ReRu₄Co₃ in Cmm2 (at 1.5 GPa) was studied in r²SCAN, where its magnetization M equals 0.46 μB per atom.